Simulation summary

With DFT-HSE06, we obtain for a Hg-for-Hf substitution in monoclinic HfO₂ (P2₁/c) (charge -1, spin 1/2, about C1 symmetry, nucleus: O with 3 Hf at 2.13 to 2.20 Å and 1 Hg at 2.36 Å, 2.66 Å from the atom with the most spin) a principal ¹⁷O hyperfine value (smallest in size) of -4.52 MHz, a principal ¹⁷O hyperfine value (middle in size) of -4.85 MHz, a principal ¹⁷O hyperfine value (largest in size) of -49.1 MHz and a core-polarization part of the isotropic ¹⁷O hyperfine coupling of 12.5 MHz.
With dielectric-dependent range-separated hybrid r²SCAN, we obtain for substitutional Co–Se vacancy complex, with Co at the Mo site, in freestanding monolayer 2H-MoSe₂ a most stable charge with Fermi level in mid gap of 0.00 e, a highest stable charge of 1 e and a lowest stable charge of -2 e.
With r²SCAN+rVV10, we obtain for a short-circuited MIM structure (insulator: wurtzite AlN(0001), electrodes: RuAl(110)) (8 cation planes thick, CsCl-type RuAl strained to fit the film, abrupt single-domain model, polarized from bottom to top, with one N vacancy in the outermost layer at the bottom interface, one per 83 Å², neutral cell, planes counted from the interface that the polarization points away from) (remark: not checked against measurements; the electrode is strained by up to 6.2%; an electrode reconstructed) a defect-induced band shift relative to the Fermi level in cation plane 7 of 0.07 eV and a defect-induced band shift relative to the Fermi level in cation plane 8 of 0.03 eV.
Calculations on brittle cleavage along a (111) sheet of Mn solutes occupying Cu lattice sites in cubic Cu (Fm-3m) (Γ_Mn = 6.03 nm⁻² (1 per 3 primitive 2D cells), cell charge q = 0, cleaved between atomic planes spaced by 2.06 Å) with PBEsol on rescaled r²SCAN geometries (remark: the same calculation in r2SCAN missed its lab check) yield a change in the relaxed work of separation per Mn atom (its segregation energy from the crystal to the new surface, negative if it embrittles) of 0.11 eV and a relative change in the relaxed work of separation (from the pure crystal's) of 3.3 %.
Calculations on the elementary reaction TiCl₄* → TiCl₃* + Cl* on the Si-terminated (111) surface of C54-phase TiSi₂ at a preadsorbed I coverage of 5.9 nm⁻² (A = 1.36 nm²) with harmonic transition-state theory on RPBE//rev-vdW-DF2 (remark: the layer has a lower arrangement that the search missed; only an estimate, as no saddle converged; may be too fast, as any rise to the separated fragments isn't counted; the reactant is unbound in this method, so this means little) yield a log10 of the forward rate constant in s⁻¹ (200 °C) of 4.5, a log10 of the forward rate constant in s⁻¹ (300 °C) of 5.7 and a log10 of the forward rate constant in s⁻¹ (400 °C) of 6.6.
Calculations on the reaction Ir(MeCp)(chd)* → Ir(chd)* + (MeCp)* on Ir(111) precovered with 5.6 NH per nm² (1.61 nm² cell, chd: 1,3-cyclohexadiene) with harmonic transition-state theory on r²SCAN+rVV10//rev-vdW-DF2 (remark: the same calculation in rev-vdW-DF2 missed its lab check on clean surfaces' barriers; the layer has a lower arrangement that the search missed; the search may have missed a lower arrangement of the layer; DFT didn't follow the whole path; may be too fast, as any rise to the separated fragments isn't counted) yield a log10 of the forward rate constant in s⁻¹ (200 °C) of -6.9, a log10 of the forward rate constant in s⁻¹ (300 °C) of -3.3, a log10 of the forward rate constant in s⁻¹ (400 °C) of -0.8 and a log10 of the reaction probability per collision from the gas (300 °C, if the layer doesn't block it) of -11.0.
Calculations on the etch step *Al + *OH + HCl(g) + H2O(g) → *Al-Cl + H2O(g) + H2O(g) (HCl turning OH into H2O, with H2O as the proton's relay) on hydroxylated α-Al2O3(1-102), with 4.1 terminal OH and 4.1 bridging OH per nm² (1.22 nm² cell) with HSE06-D3(BJ)//r²SCAN+rVV10 (remark: not checked against measurements; a better way to the gas may need less; the path is probably at a poor site) yield a desorption energy of both gaseous products of 2.15 eV.
With DFT-r2SCAN, we obtain for Mg diffusion in bulk hcp Ru (remark: this method missed its lab check) a migration barrier of the pair of substitutional Mg and a vacancy on Ru sites of 2.34 eV.